Mg4Ag5Zn, (110) film, about 9 Å thick, with Al for the outermost Mg
functional: HSE12s
vacuum work function: 4.53 eV

As3Se4, two-dimensional structure
functional: HSE
vacuum work function: 4.44 eV

intermetallic Y3Au2Zn (P4/mmm, no. 123), (110) facet, 7.5 Å thick film
functional: r²SCAN
vacuum work function: 3.44 eV

intermetallic LaRuCo2 (R3m, no. 160), (11-20) facet, 8.3 Å thick film
functional: AM05
vacuum work function: 3.00 eV

PtAuAg2 (R-3m), (11-20) surface, 4.2 Å film
functional: TM
vacuum work function: 4.69 eV

intermetallic ZrTiPd2 (P4/mmm, no. 123), (110) facet, 13.0 Å thick film
functional: GGA-PBEsol
vacuum work function: 3.92 eV

Ti6RhCu (I4/mmm), (100) surface, 6.4 Å film
functional: HISS
vacuum work function: 4.04 eV

PdAuSnSb (palladium gold tin antimonide), (11-20)-oriented film, t ≈ 8 Å, outermost Sn atoms replaced with Si
functional: HSE
vacuum work function: 4.66 eV

Ba2AgO4 (barium silver oxide) (I4/mmm, no. 139), (001) facet, 12.9 Å thick film
functional: LDA
vacuum work function: 3.52 eV

intermetallic Ba6Pd2Zn, (11-20)-oriented film, thickness ≈ 8 Å, indices referred to the ordered cell, Sr substituted for the outermost Ba
functional: r²SCAN
vacuum work function: 2.38 eV

KSrSb (potassium strontium antimonide) (P6_3/mmc, no. 194), (10-10) facet, 20.0 Å thick film
functional: r2SCAN+D3(BJ)-ATM+SOC
vacuum work function: 3.61 eV

Mn5Co6Si (manganese cobalt silicide) (Immm, no. 71), (001) facet, 5.9 Å thick film
functional: GGA-PBEsol
vacuum work function: 4.88 eV

Cu7Zn2, (10-10) film, about 12 Å thick, with Au for the outermost Cu
functional: HSE
remark: doubtful
vacuum work function: 4.72 eV

intermetallic Ir4RhAl5 (P4/mmm, no. 123), (110) facet, 4.2 Å thick film
functional: LDA
vacuum work function: 5.16 eV

intermetallic Pt4Ni3Sn (I4/mmm, no. 139), (100) facet, 9.7 Å thick film
functional: HSE
remark: doubtful
vacuum work function: 4.69 eV

intermetallic MoIr2 (I4_1/amd, no. 141), (101) facet, 7.6 Å thick film
functional: SCAN+rVV10
vacuum work function: 5.04 eV

NbTe4 (niobium tetratelluride) (P4/mcc, no. 124), (100) facet, 13.0 Å thick film
functional: LDA
vacuum work function: 4.94 eV

intermetallic MgRuNiGa (F-43m, no. 216), (110) facet, 8.4 Å thick film
functional: HSE
vacuum work function: 4.13 eV

intermetallic Pt3Au (P4/mmm, no. 123), (110) facet, 5.9 Å thick film
functional: HSE
vacuum work function: 5.55 eV

La2AlSi (lanthanum aluminum silicide) (P2_1/m, no. 11), (100) facet, 11.7 Å thick film
functional: r2SCAN+SOC
vacuum work function: 3.52 eV

intermetallic Mg3Y3CuZn2 (P-62m, no. 189), (10-10) facet, 6.4 Å thick film
functional: AM05
vacuum work function: 2.35 eV

SrPd2InSn, (100) film, about 9 Å thick (on the ordered crystal's own axes), with Pb for the outermost Sn
functional: HSE
vacuum work function: 3.65 eV

Ni3GaTe2 (P63/mmc), sheet, 4 layers
functional: r2SCAN+rVV10
vacuum work function: 4.42 eV

intermetallic Sc4PtNi2Au (R-3m, no. 166), (10-10) facet, 6.6 Å thick film
functional: HSE03
vacuum work function: 3.36 eV